First-principles data

At the r2SCAN+rVV10 level, Zr₄SrSe₈ in #166 shows a Sr-4d N(EF) per eV per Sr atom of 0.14, a Zr-4d N(EF) per eV per Zr atom of 0.88 and a Se-4p N(EF) per eV per Se atom of 0.098.

According to r²SCAN, Ga₈Pd₄Ba in #139 has a DOS at EF of 0.31 per eV per atom.

According to r²SCAN, Li₂PbO₆H₆ in #14 has a Pb 6s PDOS per atom integrated over occupied states of 0.9, an occupied Pb 6s band centre relative to the VBM of -6.84 eV, a Pb 6p PDOS per atom integrated over occupied states of 1.0, an occupied Pb 6p band centre relative to the VBM of -3.26 eV, an O 2p PDOS per atom integrated over occupied states of 5.0 and an occupied O 2p band centre relative to the VBM of -1.91 eV.

According to r²SCAN, LaYNi4In2 in Pmm2 has a real part ε1 of the complex permittivity for 633 nm light of -2.0 and an absorptive part ε2 of the complex permittivity for 633 nm light of 17.